First-principles data

Task: estimate the r²SCAN result for a (110) slab of cubic zinc monosulfide.
Answer: surface energy per unit area 0.55 J/m²

Task: estimate the r²SCAN result for a (101) slab of Ga8Ag16B8OS31 (P1).
Answer: surface energy per unit area 0.31 J/m²

Q: What does GGA-PBEsol give for a (0001) slab of Ta5Si3N (P63/mcm)?
A: The surface energy per unit area is 2.57 J/m².

Q: What does r²SCAN give for the (10-10) surface of Zr2MnFe3 (P63/mmc)?
A: The surface energy per unit area is 2.26 J/m².

Q: What does r²SCAN give for a (01-18) slab of Cd3Rh2Mg3 (R3m)?
A: The surface energy per unit area is 0.98 J/m².

Task: estimate the r²SCAN result for a (011) slab of potassium zinc orthophosphate (P21).
Answer: surface energy per unit area 0.64 J/m²

Q: What does r²SCAN+U give for a (11-1) slab of RhNi15Sr16O48 (Cm)?
A: The surface energy per unit area is 1.05 J/m².

Q: What does r²SCAN give for a (111) slab of Mg2Te3O8 (C2/c)?
A: The surface energy per unit area is 0.48 J/m².